Task: estimate the rev-vdW-DF2 result for C2H5 on EtCp-precovered Rh(111) (1.9 EtCp/nm²) (1.57 nm² cell).
Answer: q_Bader(ads) -0.16 e, adsorption-induced work function change 0.03 eV and highest harmonic vibrational frequency of the adsorbate 2964 cm-1

Task: estimate the rev-vdW-DF2 result for MoOCl4/Mo3Si(110) (Si termination, N(CH3)2 precoverage 3.0 nm⁻²) (1.35 nm² cell).
Answer: q_Bader(ads) -2.37 e, adsorption-induced work function change 1.24 eV and highest harmonic vibrational frequency of the adsorbate 572 cm-1

Q: What does rev-vdW-DF2 give for CH3C(CH)OH on Al-terminated NiAl(100) (remark: some starts fell apart, so it may be short-lived)?
A: The q_Bader(ads) is -0.91 e, the work-function difference between the surface with and without the adsorbate, one adsorbate per 1.0 nm² is -0.82 eV and the highest harmonic vibrational frequency of the adsorbate is 3529 cm-1.

Q: What does rev-vdW-DF2 give for CH3OH adsorbed on Ir(111) precovered with 3.1 acac per nm² (1.61 nm² cell, acac: acetylacetonate) (remark: the layer has a lower arrangement that the search missed; the search may have missed a lower arrangement of the layer)?
A: The q_Bader(ads) is -0.02 e, the adsorption-induced work function change is 0.03 eV and the highest harmonic vibrational frequency of the adsorbate is 3529 cm-1.